Computed values

When an arsenic-on-sulfur substitution (next to 2 Mo and 1 Sn) in SnMoS4 in Pmmn (substituted fraction x = 1/16) is calculated with PBE+D3(BJ), the unit-cell parameter a is 3.385 Å, the lattice constant b is 11.33 Å, the c-axis lattice parameter is 6.371 Å, the mean dopant-site bond length (CN = 3) is 2.574 Å and the relative variation of the volume per atom is 2.033 %.
We ran r2SCAN+D3(BJ) on ordered Sn0.25Si0.25Ge0.5SSe in Pm and found that its unit-cell parameter a is 6.134 Å, its lattice constant b is 3.527 Å and its c-axis lattice parameter is 12.08 Å.
We ran PBEsol on an arsenic-on-germanium substitution (next to 3 Ge and 1 Si) in ordered Si0.5Ge0.5 in R-3m (substituted fraction x = 1/16) and found that its unit-cell parameter a is 3.940 Å, its c-axis lattice parameter is 38.23 Å, its mean dopant-site bond length (CN = 4) is 2.471 Å and its relative variation of the volume per atom is -0.192 %.
When a boron-on-carbon substitution in disodium carbonate (Na2CO3) in C2/m (substituted fraction x = 1/8) is calculated with PBE, the unit-cell parameter a is 8.980 Å, the lattice constant b is 5.352 Å, the c-axis lattice parameter is 6.158 Å, the mean dopant-site bond length (CN = 3) is 1.368 Å and the relative variation of the volume per atom is 0.546 %.